When interstitial H in amorphous InGaZnO4 (Fermi level at the conduction band minimum, against ½H2) is calculated with HSE06 (relaxed in HSE06) (remark: a learned potential made the glass; not checked against measurements), the σ(E_f) over sites, q = +1 is 0.24 eV and the SD over sites of the formation energy E_f in the -1 charge state (non-hydride configurations excluded at -1) is 0.31 eV.